A Zn atom (neighbours O at 1.94, 1.95, 2.00 and 2.08 Å; nearest metal Ga at 2.84 Å; 4.69 Å from the defect) at an O vacancy (charge +1; the missing O was bonded to 1 Ga and 3 Zn; nearest metals Ga at 1.7 Å, Zn at 1.9 Å, Zn at 2.5 Å, Zn at 2.7 Å and Ga at 3.2 Å) in amorphous gallium zinc oxide with an atomic Ga:Zn ratio of 1:5 was studied in HSE06 on r²SCAN geometries (remark: not checked against measurements; a learned potential made the glass; the isotropic part lacks core polarization; this form is never the stable one in HSE06), where its ⁶⁷Zn isotropic hf coupling equals 5.9 MHz, its ⁶⁷Zn hyperfine principal value (smallest in magnitude) equals 5.3 MHz, its intermediate-magnitude principal value of the ⁶⁷Zn hyperfine tensor equals 5.5 MHz and its principal value of A(⁶⁷Zn) with the largest magnitude equals 7.0 MHz. A vacancy on the La sublattice (V_La) in hexagonal La2O3 (space group P-3m1, #164) (charge -3, atom: O with 3 La at 2.29 to 2.32 Å, 2.5 Å from the defect) was studied in HSE06 ΔSCF on r²SCAN geometries (remark: such values missed their lab check), where its O 1s XPS chemical shift vs. the equivalent site in the defect-free crystal equals -0.76 eV and its O 1s core-level binding energy shift relative to the average over O sites in the perfect crystal equals -0.63 eV. Zr2Al (space group I4/mcm, #140) (grain-boundary-free, perfectly rough surfaces (p = 0), orientationally averaged) was studied in RPBE + a Boltzmann size-effect model (remark: not checked against measurements; its bulk resistivity comes from a calculation that missed its lab check), where its ρ_film (5 nm, 295 K) equals 65.3 μΩ cm, its ρ_film (10 nm, 295 K) equals 58.4 μΩ cm, its ρ_film (20 nm, 295 K) equals 55.2 μΩ cm and its ρ_film (50 nm, 295 K) equals 53.4 μΩ cm. the gas-phase reaction TiF4 + HCOOH → Ti(HCOO)F3 + HF was studied in PW6B95-D3(BJ)//ωB97X-D3(BJ) (remark: the same calculation in ωB97M-V missed its lab check on activation energies; the saddle lies below the separated products), where its activation enthalpy ΔH‡ at 298 K for the singlet pathway from isolated reactants equals 26.9 kJ/mol. gaseous Hf(NMe2)3(OiPr) (name: tris(dimethylamido)(isopropoxo)hafnium) was studied in ωB97M-V without VV10//ωB97X-D3(BJ) (remark: not checked against measurements), where its mean electronic polarisability at zero frequency equals 28.2 Å^3. Within r²SCAN+rVV10, HfO2 in the polar orthorhombic Pca2_1 phase ((111) thin film, -1% biaxial misfit strain, collective polarization reversal with the roles of the polar and spacer layers interchanged) (remark: not checked against measurements) is found to have a spontaneous polarisation along c, taken as half the switched charge of 56.0 μC/cm2 and a spontaneous polarisation normal to the film surface, P_s,⊥ of 33.0 μC/cm2. Within r²SCAN, the Nb adatom on Nb/Si-terminated C40 NbSi2(11-20) (ideal cut, lowest-energy termination) (remark: this method missed its lab check on pure metals' adatoms; a lower path may exist; may not be converged with the cell's size; uses lower magnetic states in which it wasn't relaxed; this ideal face wouldn't be stable in equilibrium) is found to have a diffusion barrier E_m along [001] of 3.33 eV, a diffusion activation energy parallel to [001], including the defect formation energy, for the stoichiometric crystal at 300 °C of 4.58 eV and a barrier height for diffusion in the [001] direction (lowest metastable state on the path taken as zero) of 1.94 eV. Within HSE06 at r²SCAN's lattice, a vacancy on the O sublattice adjacent to a H interstitial (V_O–H_i) in HfZrO4 (space group Pc, #7) (polar orthorhombic phase, Hf and Zr in alternate (001) planes, charge -1, at a 4-fold site of O, C1 symmetry, local vibrational mode: the 2nd highest of 2) is found to have a harmonic frequency ω of 1147 cm^-1. the gas-phase dissociation RhCp(CO)(N2) → RhCp(N2) + CO was studied in ωB97M-V//ωB97X-D3(BJ) (remark: not checked against measurements; a ground state's spin is unsure), where its bond cleavage energy at 0 K equals 2.00 eV. Within r²SCAN+rVV10, an Y_Hf–V_O pair at the 180° domain wall lying in the (010) plane of the polar o-phase (Pca2₁) of Hf0.5Zr0.5O2 (one defect pair of net charge +1 per 53 Å² of wall, located at (0, 0, 0) and (-0.25, -0.25, 0.25) of the non-polar parent cell, 3-coordinate oxygen site, cation species alternating plane by plane along c, tetragonal pattern conserved, polar layers in registry, oxygen remaining in its tetrahedral cation cage during wall motion) (remark: not checked against measurements) is found to have a domain-wall motion barrier without the defect, for the same wall area of 0.141 eV. Within PBEsol ΔSCF on HSE06 geometries, a C atom (bonded to 3 Si at 1.88 Å; 0.0 Å from the defect's centre; 0.4 Å into the amorphous SiO2 from the interface at the Si face (0001) of 4H-SiC) at a C dangling bond (backed by three Si, a C adatom on the hollow site) (charge -1; 0.4 Å into the amorphous SiO2 from the interface at the Si face (0001) of 4H-SiC) in a stack of SiO2 on the polar faces of 4H-SiC (model 3) (remark: atoms' shifts narrowly missed their lab check; one small model of the interface; includes this model's interface dipole) is found to have a C 1s XPS peak shift toward higher binding energy relative to the mean line inside defect-free 4H-SiC of -1.80 eV, an initial-state contribution to the C 1s core-level shift relative to the mean line position inside defect-free 4H-SiC of -1.20 eV and a screening contribution to the C 1s binding-energy shift, referenced to the average peak position inside the 4H-SiC without the defect of -0.60 eV. Within HSE06 (partly with r²SCAN force constants) + T-matrix, Co on C's site in 3C-SiC (space group F-43m) (charge +1, Co relaxed off the site, like an interstitial beside a vacancy) (remark: not checked against measurements; the defect's scattering is probably a little low; a weak resonance can come from the cell's size; from a small supercell, whose images affect the defect strongly; rough, as a distortion around the defect is nearly unstable) is found to have a resonant frequency of phonon–defect scattering of 2.8 THz. the aqueous oxidation of the Si-H bond of SiH(SiH3)2-H (a cluster model of silicon) by H2O2 with H3O⁺ (one-step oxidation by 1 molar preassociated etchant with 3 added explicit waters) was studied in ωB97M-V/SMD//B3LYP-D4 (remark: this method missed its lab check; probably too high, as this functional overestimates saddles with a long O-O bond), where its electronic energy of the transition state relative to the separated reactants (Si-O forms, H-O forms, Si-H breaks, O-O breaks and 2 H transfers) equals 103.1 kJ/mol. Within ωB97M-V//ωB97X-D3(BJ), the gas-phase insertion reaction of SiF2 with MoOCl4 giving MoO(SiClF2)Cl3 (remark: this method missed its lab check on transition metals' reaction enthalpies) is found to have a 298 K reaction enthalpy of -197.2 kJ/mol, a ΔG_r at 1 bar and 100 °C of -134.9 kJ/mol, a ΔG_r at 1 bar and 200 °C of -117.5 kJ/mol, a ΔG_r at 1 bar and 300 °C of -100.3 kJ/mol and a ΔG_r at 1 bar and 400 °C of -83.1 kJ/mol. a pair of neutral Kr and Zr atoms in vacuum (lowest-energy electronic solution found, vs. two non-interacting atoms) was studied in scalar-relativistic r²SCAN (remark: not checked against measurements), where its V(r = 0.3 Å) equals 9086.0 eV, its V(r = 0.35 Å) equals 6072.2 eV, its V(r = 0.4 Å) equals 4231.1 eV, its V(r = 0.45 Å) equals 3082.9 eV, its V(r = 0.5 Å) equals 2246.6 eV and its V(r = 0.6 Å) equals 1205.9 eV. Within optB88-vdW//r²SCAN+rVV10, H2 adsorbed on β-Si3N4(0001) with 6.0 OH and 6.0 NH per nm², carrying the product of O-H* + MoO2(acac)2 → O-MoO2(acac)* + Hacac (1.50 nm² of surface per supercell) (remark: not checked against measurements; the slab has a lower form) is found to have a molecular adsorption energy, E(surface + molecule) − E(surface) − E(molecule) of -0.05 eV. an isolated pair of neutral C and Se atoms (lowest electronic state found) was studied in scalar-relativistic r²SCAN, where its energy spacing of the two most stable electronic configurations identified at an interatomic distance of 0.125 Å equals 0.53 eV, its energy spacing of the two most stable electronic configurations identified at an interatomic distance of 0.15 Å equals 0.21 eV, its energy spacing of the two most stable electronic configurations identified at an interatomic distance of 0.2 Å equals 0.26 eV, its energy spacing of the two most stable electronic configurations identified at an interatomic distance of 0.25 Å equals 0.50 eV, its energy spacing of the two most stable electronic configurations identified at an interatomic distance of 0.3 Å equals 0.52 eV and its energy spacing of the two most stable electronic configurations identified at an interatomic distance of 0.35 Å equals 0.09 eV. Within r²SCAN+rVV10//rev-vdW-DF2, a layer of surface-bound SiCl on (021)-oriented ZrSi2 with silicon termination (unit cell with c < a < b) (slab area 0.92 × 10⁻¹⁴ cm² per cell) (remark: not checked against measurements) is found to have a Ē_f per adsorbate (θ = 8.7 nm⁻², zero of energy: SiH4(g), HCl(g), H2(g)) of -1.12 eV and a Ē_f per adsorbate (θ = 9.8 nm⁻², zero of energy: SiH4(g), HCl(g), H2(g)) of -1.03 eV. An O atom (bonded to 1 In, 2 Ga and 1 Zn at 1.89 to 2.22 Å) in amorphous InGaZnO4 (cooled at 3 K/ps) (defect-free, quenched sample 2) was studied in r²SCAN (remark: such values missed their lab check; a learned potential made the glass), where its electric quadrupole coupling constant C_Q of the O-17 nucleus equals -1.96 MHz and its quadrupole asymmetry parameter η equals 0.46. Within HSE06 on r²SCAN geometries, an In atom (with a share of the trapped electrons; neighbours O at 2.09, 2.13, 2.21 and 2.22 Å; nearest metal In at 2.84 Å; 2.54 Å from the defect) at interstitial H (charge -1; as a hydroxyl; nearest metals Ga at 2.4 Å, In at 2.5 Å, In at 2.6 Å, Zn at 2.7 Å and In at 3.0 Å) in amorphous mixed oxide of indium, gallium and zinc in the atomic proportions 2:1:1 (remark: such values missed their lab check, which had only other elements; a learned potential made the glass; it may ionize in a larger cell; metals trap two of the electrons, and in HSE06 such forms are almost never as stable as charge +1) is found to have a ¹¹⁵In nuclear quadrupole coupling constant (C_Q) of 221 MHz and a quadrupole asymmetry parameter η of 0.69. In at the Mo(110)/α-Al2O3(0001) coincidence interface with Al-terminated α-Al2O3 (one impurity atom per 0.77 nm², near-coincidence match of 11:4 surface cells, in-plane rotation 7.1°, misfit accommodated by straining Al2O3 2.4% and -3.9%) was studied in r²SCAN (remark: not checked against measurements; an idealized interface, with no sites tried inside the Al2O3; the cell's two interfaces act on each other across the thin layer), where its minimum segregation energy over all sites, relative to a substitutional site in bulk Mo (negative if bound) equals -1.20 eV. Within rev-vdW-DF2//r²SCAN+rVV10, the reaction C5H7N2* + H2 → IMe + H* at a full inhibitor layer of 1,3-dimethylimidazol-2-ylidene (bound by IMe → C5H7N2* + ½ H2; 2.6 per nm²) on bare Mo(110) (1.54 nm² cell) (remark: r2SCAN+rVV10 missed its lab check on layers' densities and losses) is found to have a final-state energy with products adsorbed, relative to reactants at infinite separation of -0.79 eV, an overall reaction energy, separated reactants to separated products of 1.91 eV, an energy of the separated products relative to the separated reactants, with surface annealing of 1.67 eV and a byproduct desorption energy, E_des of 2.70 eV. Within PBEsol, wurtzite AlN with Ca on 16.7% of the cation sites and Zr on 16.7% of the cation sites ((0001) film at -2% biaxial strain, one quasi-random Al32Ca8Zr8N48 cell) (remark: not checked against measurements) is found to have a c-axis longitudinal speed of sound under open-circuit conditions of 8.33 km/s. Within r²SCAN+rVV10, NbCl5 adsorbate on non-crystalline SiO2 with an areal density of 4.1 OH groups per nm² (undissociated, 0.69 molecules/nm²) (remark: one small patch, and a learned potential made the glass; the surface is metastable, as it has a lower form) is found to have a distortion energy of the surface on adsorption of 0.20 eV, an adsorbate strain energy (distortion/interaction analysis) of 0.43 eV, an interaction energy between the deformed adsorbate and the deformed surface of -1.77 eV, an E_ads,nl (nonlocal dispersion part of the adsorption energy) of -0.33 eV, a change in zero-point vibrational energy on adsorption of 0.02 eV and a highest harmonic wavenumber of the adsorbate of 420 cm^-1. the surface reaction SiOC(CH3)(CHC(CH3)(O))(ads) → acac(ads) + Si(ads) on Ni(111) (acac: acetylacetonate) was studied in harmonic transition-state theory on r²SCAN+rVV10//rev-vdW-DF2 (remark: the same calculation in rev-vdW-DF2 missed its lab check on barriers), where its log10 of the forward rate constant in s⁻¹ at 200 °C equals 6.1, its log10 of the forward rate constant in s⁻¹ at 300 °C equals 7.4, its log10 of the forward rate constant in s⁻¹ at 400 °C equals 8.2 and its log10(k_rev/s⁻¹) at 300 °C, per site at unit coverages equals 8.7. the gas-phase dissociative ionization e⁻ + IrCp(CO)2 → Ir(CO)2⁺ + Cp + 2 e⁻ was studied in r²SCAN-D4//ωB97X-D3(BJ) (remark: not checked against measurements; a ground state's spin is unsure), where its thermochemical onset at 0 K equals 12.59 eV. Within rev-vdW-DF2, Mo-site Se in free-standing 2H-MoSe2 single layer (remark: such values missed their lab check) is found to have a (+1/0) charge transition level above the VBM of -0.04 eV, a (+1/0) charge transition level below the CBM of 1.54 eV, a defect level ε(+1/0) with respect to the vacuum level of -5.58 eV, a (0/-1) charge transition level above the VBM of 1.08 eV, a (0/-1) charge transition level below the CBM of 0.41 eV and a defect level ε(0/-1) with respect to the vacuum level of -4.45 eV. The reaction Si-CH3 + H2S → Si-SH + CH4 of one molecule with one Si-CH3 bond in methyl-terminated OSG (SiCOH) with Me/Si ≈ 0.67 (Si27C18O45H54 cell) (a single 1.84 Å bond, picked for its low product energy, between the attacked Si (bound to 3 O, 1 C) and the leaving C (bound to 3 H, 1 Si, angles to the bond 110°, 111°, 111°)) was studied in rev-vdW-DF2 on r²SCAN+rVV10 geometries (remark: the same calculation in r2SCAN+rVV10 missed its lab check on reaction energies; the glass is a bond-switching model), where its reaction energy ΔE (from the isolated molecule and bare glass, byproduct released as gas, negative if favorable) equals -0.66 eV. Within transition-state theory on rev-vdW-DF2//r²SCAN+rVV10 (no better than guessing on published processes), the initial uptake of HfCl4 after the inhibitor CF3COOH (100 Pa; a full layer wherever it stays) on clean Cu(111) compared with amorphous SiO2 with an OH density of 4.1 nm⁻² (precursor partial pressure 10 Pa) (remark: this method missed its lab check on sticking probabilities; first steps on ideal surfaces, not a film's selectivity; one patch of a glass that a learned potential made; the slab has a lower form; this approach missed its lab check on selectivity; uptake on Cu(111) is rough) is found to have a log10 of the Cu(111)/SiO2 uptake rate ratio at 150 °C of -23.7 and a log10 of the Cu(111)/SiO2 uptake rate ratio at 250 °C of -19.4. Within HSE06, a N interstitial (N_i) in monoclinic Ga2O3 (net magnetization 0 μB (q = +3), 1 μB (q = +2), metastable geometry for q = +3) (remark: the same atoms are lower as another defect; such values missed their lab check) is found to have a free-to-bound emission linewidth at 0 K (electron capture in charge state +3) of 0.63 eV. Within r²SCAN, an In atom (bonded to 6 O; 2.93 Å from the defect) at an O vacancy holding two H (charge +2; as one H on metal and a hydroxyl; the missing O was bonded to 3 In and 1 Ga; nearest metals In at 2.2 Å, In at 2.2 Å, In at 2.3 Å, Ga at 2.4 Å and In at 3.1 Å) in amorphous mixed oxide of indium, gallium and zinc in the atomic proportions 4:1:1 (remark: not checked against measurements; a learned potential made the glass; without the cell's charged background, about 0.2 eV higher per unit of positive charge; with the core hole its sign may differ) is found to have an In 1s binding energy shift without final-state effects, relative to the In average in the defect-free film of 0.19 eV and an initial-state In 1s core-level binding energy shift relative to the same atom in the defect-free structure of 0.15 eV. one Cd atom on free-standing graphene with a four-atom vacancy (one C plus its three nearest neighbours removed) whose 6 rim atoms each carry one H was studied in rev-vdW-DF2 on r²SCAN+rVV10 geometries (remark: the same calculation in r2SCAN+rVV10 missed its lab check), where its adsorption energy at the most stable site, relative to the isolated atom (positive = bound) equals 0.17 eV, its energy at the top of the pass-through barrier, relative to the atom far from the sheet equals 2.34 eV, its most favourable site energy, adatom on the perfect sheet taken as zero equals -0.03 eV and its energy of the penetration transition state referenced to the adatom on the pristine sheet equals 2.48 eV.